DFT results

Na3CeSb2S6 in C2/m was studied in DFT (r2SCAN), where its shortest Sb–S distance equals 2.77 angstrom, its shortest Ce–S distance equals 2.85 angstrom and its shortest Na–S distance equals 2.87 angstrom.